First-principles data

Formula; Space group; Functional; r2SCAN band gap with spin-orbit coupling [eV]
YbAl2As2O7; R32, #155; r2SCAN+SOC; 0.12
Na6PoO5; I4mm, #107; r2SCAN+SOC; 2.05